DFT results

| compound | space group | theory | energy spacing of the two uppermost valence bands [eV] |
|---|---|---|---|
| Tl$_2$CuI$_3$ | Pnnm | r2SCAN+rVV10 | 0.00 |